DFT results

Calculations on rock salt lanthanum monoantimonide(110) (6.8 Å film) with DFT-PBE yield a work function Φ of 3.50 eV.
With vdW-DF-cx, we obtain for ScGeBiTe$_{4}$ [R3m, no. 160] a calculated widest DOS gap near the Fermi level E$_{F}$ of 0.814 eV and a calculated ε(lowest unoccupied) − ε(highest occupied) of 0.814 eV.
Experimentally, Co (Fm-3m) has a saturation moment per atom of 1.7 μB (fcc, approximate value). With DFT-PBE, we obtain for fcc cobalt metal a net magnetization of 1.64 μ_B/atom.
With DFT-PBE, we obtain for Cd$_{3}$Hg$_{3}$S$_{3}$Te$_{2}$Se [P31m, no. 157] a V/N of 30.2 Å^3/atom.
With DFT-PBEsol, we obtain for T′-lanthanum copper oxide(100) (9.9 Å film) a γ$_{surf}$ of 1.08 J/m2.
With DFT-PBE, we obtain for the (100) surface of Cs2CuNbSe4 [Fddd] (7.2 Å film) a work function Φ of 3.69 eV.
Calculations on rock salt zirconium mononitride [Fm$\bar{3}$m, no. 225] with DFT-r2SCAN yield a density of states within about 0.4 eV of the Fermi energy of 0.322 states/eV per atom.
With optB88-vdW, we obtain for HfZrC$_{2}$ [P$\bar{6}$m2, no. 187] (remark: doubtful) a density of states within about 0.4 eV of the Fermi energy of 0.163 states/eV per atom.
With MACE-MPA-0+D3(BJ) (machine-learned potential), we obtain for Hf$_{2}$ZrSiO$_{8}$ [I$\bar{4}$, no. 82] a V/N of 10.7 Å^3/atom.
Calculations on GaBP2 [R3m] with DFT (LDA) (remark: doubtful: the gap is so narrow that the bands may be inverted) yield a harmonic mean of the directional hole effective masses of 0.260 m₀.
Calculations on Sn$_{2}$SiGeO$_{8}$ [Immm, no. 71] with DFT (LDA) yield a K$_{0}$ of 243 GPa.
Calculations on the (010) surface of K2PtS2 [Immm] (13.7 Å film) with HSE06@PBE yield a valence band maximum below the vacuum level of 4.77 eV.
With WC, we obtain for NiAs-type SnCu(10$\bar{1}$0) (14.1 Å film) a work function Φ of 4.26 eV.
With DFT-PBE, we obtain for neutral P$_\text{i}$ in Hf$_{2}$Ti$_{2}$P$_{3}$ [R3, no. 146] (28-atom cell) a density of states within about 0.4 eV of the Fermi energy of 0.579 states/eV per atom.
With EAM (force field), we obtain for WMo$_{6}$ [R$\bar{3}$, no. 148] a lowest optical phonon frequency at Γ (imaginary shown as negative) of 130.6 cm⁻¹.
With DFT-r2SCAN, we obtain for Ir$_{2}$B$_{3}$(100) [C2/m, no. 12] (10.5 Å film) (remark: doubtful: it includes the strain energy of another functional's geometry) a γ$_{surf}$ of 1.36 J/m2.
With DFT (LDA), we obtain for the (110) surface of InAl3 [Pmmm] (7.2 Å film) (remark: doubtful: it includes the strain energy of another functional's geometry) a γ$_{surf}$ of 0.73 J/m2.
Calculations on Ta$_{3}$Nb$_{4}$W [Pmmm, no. 47] with DFT-r2SCAN yield a density of 12.86 g cm⁻³, an average nearest-neighbor distance ⟨d$_{NN}$⟩ of 2.823 angstrom, an a-axis lattice constant of 3.278 angstrom, a cell length b of 4.655 angstrom, a unit-cell edge length c of 9.292 angstrom and an average distance between W and its 8 nearest neighbours of 2.823 angstrom.
Calculations on neutral Ge$_\text{i}$ in BaSrZn$_{2}$Ge$_{2}$ [P$\bar{6}$m2, no. 187] (24-atom cell, from the pure elements) with WC (remark: doubtful: it includes the strain energy of another functional's geometry) yield an energy of formation of 0.87 eV.
With PET-OMat-S (machine-learned potential), we obtain for the (010) surface of TiTa [Cmmm] (11.5 Å film) a γ$_{surf}$ of 1.81 J/m2.
As measured, InN (P63mc) has an electron affinity of 5.8 eV (approximate value). With DFT-PBE, we obtain for the (10-10) surface of wurtzite InN [P63mc] (9.3 Å film) an EA of 4.77 eV.
With DFT-PBEsol, we obtain for BaCa$_{2}$F$_{6}$(10$\bar{1}$0) [P$\bar{3}$m1, no. 164] (10.5 Å film) a calculated minimum vertical band gap of 5.893 eV.
With DFT-PBEsol, we obtain for Ni$_{2}$Cu$_{3}$(110) [I4/mmm, no. 139] (7.0 Å film) (remark: doubtful) a density of states within about 0.2 eV of the Fermi energy of 1.009 states/eV per atom.
Calculations on tetragonal InGaAl₂N₄ [I4̄, #82] with DFT-r2SCAN yield a calculated band-gap energy of 2.55 eV.